DFT results

VNb2Pt2S10 [P-3m1]
functional: SCAN+rVV10
magnetic moment: 0.07 μB/atom

Co₃Mn₂Si [Cmmm], (001) plane strained biaxially by -1.5%
functional: PBEsol
magnetic moment: 1.50 μB/atom